Si3N4 on Si(001), N atom (bonded to 3 Si at 1.75 to 1.79 Å; 2.9 Å from the defect's centre; 2.9 Å into the amorphous Si3N4 from the interface) at interstitial H (charge +1; 1.5 Å into the amorphous Si3N4 from the interface) in a stack; HSE06 (remark: one small model of the interface); ground-state intrinsic atomic orbital (IAO) charge on the nitrogen atom -1.09 e
GaN/Si3N4 heterostructure formed on the polar surfaces of GaN, N atom (bonded to 4 Ga at 1.95 to 1.98 Å; 1.2 Å into the GaN from the interface at the Ga face (0001) of GaN) in a stack; HSE06 (remark: one small model of the interface); ground-state intrinsic atomic orbital (IAO) charge on the nitrogen atom -0.84 e
GaN/SiO2 heterostructure formed on the polar surfaces of GaN, N atom (bonded to 1 Si at 1.89 Å and 3 Ga at 1.92 to 2.06 Å; 3.0 Å from the defect's centre; 0.3 Å into the GaN from the interface at the N face (000-1) of GaN) at interstitial H (charge +1; 2.5 Å into the GaN from the interface at the N face (000-1) of GaN) in a stack; HSE06 (remark: one small model of the interface); ground-state intrinsic atomic orbital (IAO) charge on the nitrogen atom -0.87 e
Si3N4 on the polar faces of Al0.25Ga0.75N, N atom (bonded to 2 Si at 1.73 to 1.78 Å and 1 Ga at 2.01 Å; 2.7 Å from the defect's centre; 1.4 Å into the amorphous Si3N4 from the interface at the metal face (0001) of Al0.25Ga0.75N) at interstitial H (charge -1; 0.9 Å into the amorphous Si3N4 from the interface at the metal face (0001) of Al0.25Ga0.75N) in a stack; HSE06 (remark: one small model of the interface; a bond of the stack has broken); ground-state intrinsic atomic orbital (IAO) charge on the nitrogen atom -1.04 e
SiO2-covered Si3N4, N atom (bonded to 1 H at 1.01 Å and 2 Si at 1.71 Å; 0.4 Å into the amorphous Si3N4 from the interface) in a stack; HSE06 (remark: one small model of the interface); ground-state intrinsic atomic orbital (IAO) charge on the nitrogen atom -1.03 e
nitrided SiO2 on the (0001) and (000-1) faces of 4H-SiC, N atom (bonded to 3 Si at 1.72 to 1.73 Å; 1.0 Å into the amorphous SiO2 from the interface at the Si face (0001) of 4H-SiC) in a stack; HSE06 (remark: one small model of the interface); ground-state intrinsic atomic orbital (IAO) charge on the nitrogen atom -1.13 e